interstitial O near the interface of Al2SiO5 on GaN(0001) (0.0 Å into the amorphous Al2SiO5 from interface 2, the N face, (000-1), of GaN against Al2SiO5, bonded to 1 Al + 3 Ga at charge +2, bonded to 1 Ga + 2 Si at charge -2) was studied in HISS (remark: one site in one model; the same calculation in HSE06 missed its lab check), where its transition level above valence band of GaN (0/-2) equals 2.98 eV.

V_Al near the Al0.25Ga0.75N/GaN(0001) interface, with the Al0.25Ga0.75N pseudomorphic (distance 4.2 Å into the Al0.25Ga0.75N from interface 1, Ga-face GaN(0001) against Al0.25Ga0.75N, site coordinated by 4 N) was studied in HISS (remark: one site in one model; the defect moves or rebonds away from this site; the same calculation in HSE06 missed its lab check), where its transition level above valence band of GaN (+4/+3) equals 0.53 eV, its transition level above valence band of GaN (+3/+2) equals 1.54 eV and its transition level above valence band of GaN (+2/0) equals 0.96 eV.

Within HSE06, interstitial H near the interface of HfO2 on GaN(0001) (2.5 Å into the GaN from interface 1, the Ga face, (0001), of GaN against HfO2, bonded to 1 N at charge +1, bonded to 3 Ga at charge -1) (remark: one site in one model; one charge is only metastable; this method missed its lab check) is found to have a transition level above valence band of GaN (+1/0) of 3.79 eV, a transition level below conduction band of GaN (+1/0) of -0.58 eV, a transition level above valence band of amorphous HfO2 (+1/0) of 4.87 eV and a transition level below conduction band of amorphous HfO2 (+1/0) of 0.68 eV.

a dangling bond on a Si atom bonded to three N, with H added, near the interface of Si3N4 on GaN(1-100) (4.5 Å from interface 1 on the amorphous Si3N4 side) was studied in TASK (remark: one site in one model; one charge is only metastable; the glass itself may hold the carrier; a lower structure may be missing; involves a charge at which the stack's own anions bond to each other; the same calculation in HSE06 missed its lab check), where its transition level above valence band of GaN (+2/+1) equals 0.05 eV and its transition level above valence band of GaN (+2/0) equals 0.28 eV.